Calculated properties

crystal & space group & method & remark & result \\
\hline
AuCsO & I4/mmm & r2SCAN & - & shear modulus (VRH average) 10.34 GPa; Hill-averaged Young's modulus 27.48 GPa; stiffness matrix element C11 46.70 GPa; stiffness matrix element C12 19.22 GPa; stiffness matrix element C13 14.98 GPa \\
LiO$_{2}$I & Cmcm & rev-vdW-DF2 & - & shear modulus (VRH average) 19.76 GPa; Hill-averaged Young's modulus 49.80 GPa; polycrystalline Poisson's ratio ν (Hill average) 0.260 \\
CdCu$_{2}$SiSe$_{4}$ & I$\bar{4}$2m & PET-MAD-S 1.6+D3(BJ) (machine-learned potential) & - & shear modulus (VRH average) 23.54 GPa; Hill-averaged Young's modulus 63.18 GPa; stiffness matrix element C11 87.66 GPa; stiffness matrix element C12 60.66 GPa; stiffness matrix element C13 56.46 GPa; stiffness matrix element C33 79.08 GPa \\
Ag$_{2}$LiPSe$_{4}$ & I$\bar{4}$ & PET-MAD-S 1.6 (machine-learned potential) & - & shear modulus (VRH average) 12.81 GPa; Hill-averaged Young's modulus 34.83 GPa; stiffness matrix element C11 55.98 GPa; stiffness matrix element C12 38.46 GPa; stiffness matrix element C13 34.46 GPa; stiffness matrix element C33 47.46 GPa \\
B19 WIr & Pmma & PET-OMat-S (machine-learned potential) & - & shear modulus (VRH average) 166.2 GPa; Hill-averaged Young's modulus 424.0 GPa; polycrystalline Poisson's ratio ν (Hill average) 0.275; aggregate compressional wave velocity V$_{P}$ 5.106 km s⁻¹; isotropic aggregate V$_{S}$ 2.844 km s⁻¹; Debye temperature from elastic constants 380.7 K \\
epsilon-InSe & P$\bar{6}$m2 & vdW-DF3-opt2 & - & shear modulus (VRH average) 14.73 GPa; Hill-averaged Young's modulus 37.35 GPa; ΔE (vs. P63/mmc phase) -1.47 meV/atom; polycrystalline Poisson's ratio ν (Hill average) 0.268 \\
CdBeSi$_{2}$As$_{4}$ & I$\bar{4}$ & MACE-MPA-0 (machine-learned potential) & - & shear modulus (VRH average) 30.17 GPa; Hill-averaged Young's modulus 79.20 GPa; stiffness matrix element C11 101.9 GPa; stiffness matrix element C12 56.34 GPa; stiffness matrix element C13 55.74 GPa; stiffness matrix element C33 95.11 GPa \\
In$_{2}$ZnMg & R$\bar{3}$m & PBEsol & - & shear modulus (VRH average) 18.73 GPa; Hill-averaged Young's modulus 49.89 GPa; stiffness matrix element C11 64.23 GPa; stiffness matrix element C12 36.14 GPa; stiffness matrix element C13 39.97 GPa; stiffness matrix element C33 92.03 GPa \\
Cu2HgSiSe4 & I-42m & WC & - & shear modulus (VRH average) 21.03 GPa; Hill-averaged Young's modulus 57.73 GPa; stiffness matrix element C11 96.56 GPa; stiffness matrix element C12 69.50 GPa; stiffness matrix element C13 66.86 GPa; stiffness matrix element C33 83.84 GPa \\
IrLaH$_{6}$ & R$\bar{3}$m & PET-OMat-S (machine-learned potential) & - & shear modulus (VRH average) 35.54 GPa; Hill-averaged Young's modulus 90.26 GPa; stiffness matrix element C11 128.3 GPa; stiffness matrix element C12 35.44 GPa; stiffness matrix element C13 37.19 GPa; stiffness matrix element C33 113.0 GPa \\
CuHgBrI & P3m1 & PET-OMat-S (machine-learned potential) & - & shear modulus (VRH average) 4.19 GPa; Hill-averaged Young's modulus 11.79 GPa; stiffness matrix element C11 26.58 GPa; stiffness matrix element C12 17.03 GPa; stiffness matrix element C13 15.74 GPa; stiffness matrix element C33 40.60 GPa \\
Mn$_{2}$La & Fd$\bar{3}$m & SevenNet-l3i5 (machine-learned potential) & not the ground state & shear modulus (VRH average) 7.55 GPa; Hill-averaged Young's modulus 22.08 GPa; stiffness matrix element C11 107.0 GPa; stiffness matrix element C12 91.75 GPa; stiffness matrix element C44 7.49 GPa; polycrystalline Poisson's ratio ν (Hill average) 0.462 \\